First-principles data

At the r²SCAN+rVV10//rev-vdW-DF2 level, the reaction Cu(dmap)2* → Cu(CH3N(CH3)CH2CH(CH2)O)(dmap)* + H* on Al-terminated θ-CuAl2(001) precovered with 16.4 H per nm² (1.83 nm² cell, dmap: 1-dimethylamino-2-propoxide) (remark: the same calculation in rev-vdW-DF2 missed its lab check on clean surfaces' barriers; the surface itself rearranges; a bond is so stretched that an adsorbate may be little more than its pieces; the layer rearranges into a higher form than its reference, and a lower one may exist; an adsorbed state may be short-lived; it may split as it lands; the barrier may be far too high, as the path may not begin at the reactant's lowest pose; may include a further rebuilding of the surface) shows an activation barrier from the adsorbed reactant of 3.79 eV. According to rev-vdW-DF2, Mn_2/SiO2(101) (α-cristobalite, 2.4 OSiMe3 nm⁻², 2.4 OH nm⁻²) (unreacted with the surface) (remark: the same calculation in r2SCAN+rVV10 missed its lab check; may include a change of the surface itself; an atom lies within the surface; rests on an intact structure that is metastable against reacting with the surface) has an energy of the heaped or upright form less the flat-lying form of -0.03 eV. According to r²SCAN+rVV10//rev-vdW-DF2, an adlayer of CHC on Rh(100) (1.16 nm² cell) has a mean formation energy per adsorbate (0.9 per nm², against CH4(g) and H2(g)) of 1.89 eV, a mean formation energy per adsorbate (3.4 per nm², against CH4(g) and H2(g)) of 1.92 eV, a mean formation energy per adsorbate (5.2 per nm², against CH4(g) and H2(g)) of 2.01 eV, a mean formation energy per adsorbate (6.9 per nm², against CH4(g) and H2(g)) of 2.09 eV, a mean formation energy per adsorbate (7.7 per nm², against CH4(g) and H2(g)) of 2.40 eV and a mean formation energy per adsorbate (8.6 per nm², against CH4(g) and H2(g)) of 2.68 eV. At the DFT-HSE06 level, a Si dangling bond (backed by two Si and one O) near the interface of Al2O3 on Si(001) (0.6 Å into the Si from interface 1, the upper (001) face of Si against Al2O3, total charge 0, reaction: among the atoms of Si-H + HCl, a step that breaks Si-H and O-H and forms Si-Cl, Al-O and H-H) (remark: one path at one site in one model; not checked against measurements) shows an energy of the initial state relative to the neutral passivated site alone and HCl in the gas of 0.19 eV. At the detailed balance with unit sticking on optB88-vdW//rev-vdW-DF2 level, AlH3(N(CH3)3) on the Al-termination of NiAl(100) (remark: the same calculation in rev-vdW-DF2 missed its lab check on binding energies) shows a log10 of the desorption rate constant in s⁻¹ (200 °C) of -10.6, a log10 of the desorption rate constant in s⁻¹ (300 °C) of -5.7 and a log10 of the desorption rate constant in s⁻¹ (400 °C) of -2.2. At the RPBE ΔSCF on r²SCAN+rVV10 geometries level, a surface Co atom (bonded to 7 Si, and to Ni of the adsorbate; 0.5 Å below the adsorbate-free surface's top heavy atom) beside intact adsorbed NiCp2 on clean Si-Co-Si trilayer-terminated CoSi2(111) (coverage 0.91 per nm²) (remark: its lab check passed, but had no case like this; partly dissociated, with a bond stretched by over 18%; its calibration, in a metal, may not carry over) shows a core-level Co 2p3/2 binding energy (from the Fermi level, calibrated to one measured line) of 778.33 eV. At the r²SCAN+rVV10 level, the (11-20) face of 4H-SiC, initially bare, after uptake of 7.5 O per square nanometre (1.07 nm² cell) (remark: a rebuilt layer, which a real surface needn't reach; from a provisional projection) shows a mean ICOHP of the intact back bonds to C before the modification (lifted surface Si bonded to 3 O of the added atoms) of -9.51 eV and a mean ICOHP of the intact back bonds to C after the modification (lifted surface Si bonded to 3 O of the added atoms) of -6.50 eV. According to harmonic transition-state theory on r²SCAN+rVV10//rev-vdW-DF2, SiHCl* → SiCl* + H* on Si-precovered Co/Si-terminated CoSi(100) (13.7 Si/nm²) (1.17 nm² cell) (remark: the same calculation in rev-vdW-DF2 missed its lab check on clean surfaces' barriers; the surface itself rearranges; the slab's lower magnetic state isn't used) has a log10 of the forward rate constant in s⁻¹ (200 °C) of 8.0, a log10 of the forward rate constant in s⁻¹ (300 °C) of 8.9, a log10 of the forward rate constant in s⁻¹ (400 °C) of 9.5 and a log10 of the backward rate constant in s⁻¹ (300 °C, per site at unit coverages) of 3.1. At the DFT-r2SCAN level, a Ga atom (bonded to 4 O; 3.00 Å from the defect) at an O vacancy (charge 0; the missing O was bonded to 3 Ga; nearest metals Ga at 1.2 Å, Ga at 1.7 Å, Ga at 3.0 Å, Zn at 3.1 Å and Ga at 3.5 Å) in amorphous In-Ga-Zn oxide (In:Ga:Zn = 1:4:1) (remark: not checked against measurements; a learned potential made the glass; with the core hole its sign may differ) shows an initial-state Ga 1s binding-energy shift (relative to its element's mean in the defect-free film) of 0.30 eV and an initial-state Ga 1s binding-energy shift (relative to the same atom without the defect) of 0.15 eV. According to r²SCAN+rVV10, layered hexagonal phase of GaN containing beryllium at 16.7% and silicon at 16.7% of the cation sites, constrained to stay flat (stress-free, one quasi-random Ga32Be8Si8N48 cell) has a mean Bader charge of Ga of 1.70 e, a mean Bader charge of Be of 1.74 e, a mean Bader charge of Si of 3.13 e and a mean Bader charge of N of -1.95 e. According to r²SCAN on r²SCAN+rVV10 geometries, a C atom (bonded to O and Co, and to 3 Mo of the surface; one of 4 alike) of intact adsorbed dicobalt hexacarbonyl tert-butylacetylene on clean Mo(110) surface (coverage 0.65 per nm²) (remark: partly dissociated, with a bond stretched by over 18%) has a Bader charge of C (ground state) of 0.10 e, a Bader charge of C (with the core hole, counting its charge) of -0.53 e, an adsorbate's gain of Bader electrons with the core hole (which overstates the charge transfer) of 1.07 and a range of the initial-state C 1s shifts over the like atoms (highest less lowest) of 0.26 eV. At the PBEsol on r²SCAN geometries level, Y on Mo's site in Mo2N [I41/amd] (remark: not checked against measurements; the host's order may not be its lowest; the perfect host can distort, which makes this less sure; may not be converged with the cell's size) shows a solution energy (against bulk Y and bulk Mo) of -1.02 eV. According to DFT-r2SCAN, the Al interstitial (Al_{i}) in sinoite (disilicon dinitride oxide) (in the lowest form on its migration path) (remark: not checked against measurements) has a relaxation volume (charge +3, Fermi level at the valence band top) of -26.6 Å³ and a relaxation volume (charge +3, Fermi level at the conduction band bottom) of 5.4 Å³. At the DFT-HSE06 level, a substitutional Ba impurity at the Hf site next to a substitutional Nb impurity at the Hf site (BaHf–NbHf) in monoclinic hafnia [P21/c] (in its lowest form at each charge) (remark: it may have changed its form; not checked against measurements) shows a change in formation energy at -2% biaxial strain in the (001) plane (charge -1, Fermi level at the valence band top) of 624 meV. At the r²SCAN+rVV10 level, the etch step (*Ge)2(*SiCl)GeCl + Cl(g) → Ge-Cl-Si, with the radical bridging the two atoms whose bond has parted (Cl• breaking the Ge-Si dimer bond, from the Ge side) on Si0.5Ge0.5(100)-(2×1), with one Cl on each dimer atom (at a site where one Ge atom starts bonded to Cl at 2.16, Ge at 2.44, Ge at 2.45, Si at 2.47 Å, 1.22 nm² cell) (remark: not checked against measurements; one random arrangement of the alloy; without the halogen atom's spin-orbit coupling) shows an adsorption energy before reaction (negative if bound) of -0.26 eV. According to DFT-HSE06, interstitial Pt (Pt_{i}) diffusion in C-type yttria (path: the lowest for long-range travel, charge +2) (remark: not checked against measurements) has a migration barrier of 1.53 eV. At the HSE06 on r²SCAN geometries level, an In atom (bonded to 6 O; 3.24 Å from the defect) at two interstitial H from a split H2 (charge 0; as one H on metal and a hydroxyl; the metals nearest to either H are In at 1.9 Å, In at 2.1 Å, In at 2.6 Å, In at 2.6 Å and In at 3.1 Å) in In2O3 (amorphous) (remark: such values missed their lab check, which had only other elements; a learned potential made the glass; includes a lasting rearrangement of the glass; the sign means little, as η is near 1) shows a quadrupole coupling C_Q of ¹¹⁵In of 153 MHz. According to DFT-r2SCAN, vacancy-assisted vanadium migration in platinum dialuminide (PtAl2) [Fm-3m] (on Al's site, paired with a vacancy of Al) has a Bader charge of V (in the lowest state) of 1.18 e, a magnetic moment of V (in the lowest state) of 1.98 μB, a relaxation volume (in the lowest state) of -5.2 Å³, a shortest V-Pt distance (in the lowest state) of 2.54 Å and a shortest V-Al distance (in the lowest state) of 2.92 Å. At the rev-vdW-DF2 level, gaseous Zr2(thd)2(OiPr)6 in the saturated vapor over solid Zr2(thd)2(OiPr)6 (molecular crystal, space group P-1, 1 formula unit per primitive cell, an ordered model of a disordered crystal) (remark: this method missed its lab check on differences between like compounds; melting and decomposition are ignored; this method overstates metal-organics' vapor pressures, on average over tenfold; a very soft mode may overstate the entropy and pressure; this functional's sublimation energies depend on the pseudopotentials) shows a mole fraction (at the temperature where the vapor pressure is 1 Torr) of 0.069. At the r²SCAN+rVV10 with HSE06 band edges level, interstitial Li in Bi3SbTe6 [R-3m] (an ordered alloy, with the pure elements as reservoirs) (remark: a lower state may be missing; not checked against measurements) shows a formation energy with Fermi level in mid gap of -1.35 eV and a most stable charge with Fermi level in mid gap of 1 e. According to rev-vdW-DF2, an ordered monolayer of the thiol C18H38S (R-SH → RS* + ½ H2, R = octadecyl) on bare Al(111) surface (3.63 molecules per nm², 1 per cell) (remark: this kind of calculation missed its lab check; such tilts were far too large) has a tilt of the tails from the surface normal of 49 degrees. According to r²SCAN+rVV10, an Al atom (in C2H6Al; bonded to 2 C, and to 2 N of the surface) of the adsorbed product of the step N-H* + AlMe3 → N-AlMe2* + CH4 on TiN(111), with a full layer of NH in the places of the next N (coverage 1.08 per nm²) (remark: an idealized termination; the product may have lower forms) has a shortest bond length Al-C of 2.00 Å, a longest bond length Al-C of 2.01 Å, a shortest bond length Al-N (to the surface) of 1.91 Å, a longest bond length Al-N (to the surface) of 2.03 Å and a height above the adsorbate-free surface's top heavy atom of 1.5 Å. According to DFT-r2SCAN, an additional atom of rhenium in zirconium diboride (ZrB2) [P6/mmm] (having taken the site of one B, which it pushed off) has a magnetic moment of Re of 0 μB, a relaxation volume of 31.1 Å³ and a shortest Re-B distance of 2.03 Å. At the RPBE on r²SCAN geometries level, interstitial Bi in amorphous Ti37Al27C36 (relaxed from the largest voids, mean over sites) (remark: the same calculation in r2SCAN missed its lab check; a learned potential made the glass; other atoms move most in some hops; single hops understate the barrier to diffusion) shows a barrier of the easiest single hop of 1.24 eV. According to RPBE on rescaled rev-vdW-DF2 geometries, the Ti5Si3(0001) slab with one I atom substituted at the Si site 2.6 Å below its Si/Ti-terminated surface (remark: the same calculation in rev-vdW-DF2 missed its lab check on pure metals; reference state: run without spin, though it may be magnetic) has a segregation energy (from the like site 5.1 Å deep, negative if this site is favored) of -0.06 eV. At the PBEsol on r²SCAN geometries level, Co dissolved in Ru2Al3 [I4/mmm] (rich limits set by the pure elements or spontaneous vacancies, ignoring other compounds) (remark: the same calculation in r2SCAN missed its lab check; this route is in doubt) shows an equilibrium activation energy of diffusion by Ru vacancies, from its most stable site (Ru-rich) of 5.51 eV, an equilibrium activation energy of diffusion by Al vacancies, from its most stable site (Ru-rich) of 3.18 eV, an equilibrium activation energy of diffusion by Ru vacancies, from its most stable site (Al-rich) of 3.83 eV and an equilibrium activation energy of diffusion by Al vacancies, from its most stable site (Al-rich) of 7.09 eV. At the DFT-HSE06 level, Mg on Si's site next to interstitial H in β-Si3N4 [P63/m] (net spin 1 μB at charge -2 and 0 μB at charge -3) (remark: one charge is never the lowest (negative U); it has rearranged away from the named sites; the pair isn't bound at some charges; one vibration describes it poorly; such barriers missed their lab check, and real ones can be far lower) shows a classical capture barrier from the configuration-coordinate curves (electron capture at charge -2) of 0.05 eV, a Marcus capture barrier (electron capture at charge -2) of 0.01 eV and a Marcus capture barrier (hole capture at charge -3) of 0.34 eV. According to DFT-r2SCAN, an O atom (bonded to 3 Ga; 3.05 Å from the defect) at interstitial H (charge -1; as a hydroxyl; nearest metals Ga at 2.3 Å, Ga at 2.5 Å, Ga at 2.6 Å, Ga at 2.7 Å and Ga at 2.7 Å) in amorphous In-Ga oxide (In:Ga = 1:5) (remark: not checked against measurements; a learned potential made the glass; metals trap two of the electrons, and in HSE06 such forms are almost never as stable as charge +1; includes a lasting rearrangement of the glass; without the cell's charged background, about 0.2 eV higher per unit of positive charge; with the core hole its sign may differ) has an initial-state O 1s binding-energy shift (relative to its element's mean in the defect-free film) of 0.13 eV and an initial-state O 1s binding-energy shift (relative to the same atom without the defect) of 0.24 eV. According to r²SCAN+rVV10, anatase TiO2(001) with 1.6 O nm⁻² substituted by S, starting from the clean surface (1.28 nm² cell) (remark: from a provisional projection; the starting surface has a lower form) has a mean S-Ti ICOHP (added S bonded to 2 Ti) of -3.87 eV and a mean S-Ti bond order ICOBI (added S bonded to 2 Ti) of 0.93. According to ωB97X-D3(BJ), the transition state of the gas-phase insertion NbF5 + GeH2 → Nb(GeH2F)F4 (singlet path, step 2 of 2) has a magnitude of the imaginary frequency of 72 cm-1 and a total Hirshfeld charge on the first reactant's atoms of -0.20 e. According to ωB97M-V/SMD//B3LYP-D4, Ge-Si bond oxidation by H2O2 + NH3 in water (SiGe, cluster model Ge(SiH3)2(OH)-SiH3) (3 further explicit waters, etchant at 1 mol/L, its parts already together, multistep oxidation) (remark: this method missed its lab check; ωB97M-V's barriers for Ge and SiGe are far above those from measured etch rates) has a gas-phase electronic part of the Gibbs energy barrier at 25 °C of -19.7 kJ/mol, a continuum solvation part of the Gibbs energy barrier at 25 °C of 5.3 kJ/mol, a zero-point part of the Gibbs energy barrier at 25 °C of 10.1 kJ/mol, a thermal enthalpy part of the Gibbs energy barrier at 25 °C of -2.1 kJ/mol and an entropic (-TΔS) part of the Gibbs energy barrier at 25 °C of 62.1 kJ/mol. At the ωB97X-D3(BJ) level, the TS for gas-phase activation of Si2H6 by Ru(CH2CHCH2)2 via oxidative addition to form Ru(CH2CHCH2)2(SiH3)2 (singlet path, step 2 of 2) shows a magnitude of the imaginary frequency of 194 cm-1, a C-Si distance (additional bond between the two reactants) of 2.73 Å, a C-Si Mayer bond order (additional bond between the two reactants) of 0.19 and a total Hirshfeld charge on the first reactant's atoms of 0.23 e.